Calculated properties

- F substituting for O in a TiN(001)/monoclinic ZrO2(010)/TiN(001) stack, site in the monoclinic-phase ZrO2 film with 3 Zr bonds, 9.8 Å from the electrode's outermost plane at interface 1, 9.2×10¹³ cm⁻²: HSE (remark: one site in one model) q at EF of the electrode 1 e, electrons donated by the defect to the electrode (Bader) 0.38, length of the shortest bond formed by the F atom, with Zr 2.18 angstrom, Q_Bader(F) -0.82 e
- interstitial H in a stack of monoclinic HfO2(010) between Mo(110) electrodes with 5.6 more O per nm², 7.8 Å from the electrode's outer plane at interface 1, in the monoclinic HfO2, 9.4×10¹³ per cm²: LAK (remark: one site in one model; another charge is nearly as low) q at EF of the electrode -1 e, electrons donated by the defect to the electrode (Bader) -0.38, Q_Bader(H) -0.56 e
- interstitial H in a stack of amorphous HfO2 between TiN(001) electrodes with 5.2 more O per nm², 6.1 Å from the electrode's outer plane at interface 1, in the amorphous HfO2, 8.6×10¹³ per cm²: LAK (remark: one site in one model) q at EF of the electrode 1 e, electrons donated by the defect to the electrode (Bader) 0.47, Q_Bader(H) 0.63 e
- V_O defect in a stack of a-Al2O3 sandwiched between W(110) electrodes, in amorphous Al2O3, 8.4 Å from the outermost electrode layer at interface 2, site with 3 Al nearest neighbours, areal density 8.8×10¹³ cm⁻²: LAK (remark: one site in one model; another charge is nearly as low) q at EF of the electrode 2 e
- interstitial O in a stack of amorphous Al2O3 sandwiched between TiN(001) electrodes, 7.4 Å from the electrode surface plane at interface 1, inside amorphous Al2O3, 8.6×10¹³ cm⁻²: r²SCAN (remark: one site in one model; includes another atom's leaving its site) q at EF of the electrode -2 e, electrons donated by the defect to the electrode (Bader) -1.32, Q_Bader(O) -1.68 e, length of the shortest bond formed by the O atom, with Al 1.72 angstrom
- V_O defect in a stack of a-HfO2 sandwiched between Pt(111) electrodes, in amorphous HfO2, 7.5 Å from the outermost electrode layer at interface 1, site with 4 Hf nearest neighbours, areal density 9.9×10¹³ cm⁻²: LAK (remark: one site in one model; the defect moves or rebonds away from this site; includes another atom's leaving its site; run without spin) q at EF of the electrode 2 e, electrons donated by the defect to the electrode (Bader) 0.87
- V_O in an W(110)/m-HfO2(010)/W(110) stack with 5.6 extra O atoms per nm², site in the monoclinic-phase HfO2 film with 3 Hf bonds, 4.6 Å from the electrode's outermost plane at interface 2, 9.4×10¹³ cm⁻²: HSE (remark: one site in one model) q at EF of the electrode 1 e, electrons donated by the defect to the electrode (Bader) 0.41, shortest Hf–Hf interatomic distance across the vacancy 3.47 angstrom
- O vacancy in a stack of monoclinic HfO2(001) sandwiched between Ti3AlC(001) electrodes, site in the monoclinic-phase HfO2 film with 3 Hf bonds, 8.7 Å from the electrode's outermost plane at interface 1, 7.5×10¹³ cm⁻²: r²SCAN (remark: one site in one model) q at EF of the electrode 0.00 e, electrons donated by the defect to the electrode (Bader) 0.01, shortest Hf–Hf interatomic distance across the vacancy 3.33 angstrom